crystal, symmetry, method, remark, energy of mixing from Li2O and Li2Se in the Fm-3m structure [meV/atom]
Li₈Se₃O, Pm3̄m, PET-OMAD-S+D3(BJ) (machine-learned potential), doubtful: the cell and its end members may not have kept one structure, 111.6